Crystal; Space group; System; Functional; Result
ZnSnF6; R-3; -; DFT (r2SCAN); electronic permittivity by r2SCAN 2.25
B1 lanthanum monosulphide; -; (100) surface; r2SCAN+rVV10; surface energy 0.80 J/m²
Cs2TiW3O12; R3m; (10-14) surface; DFT (r2SCAN); surface energy 0.68 J/m²
Y3Cu3Sb4; I-43d; -; r2SCAN+rVV10; "density 7.26 g/cm³; energy above competing phases 1 meV/atom; cohesive energy 4.51 eV/atom"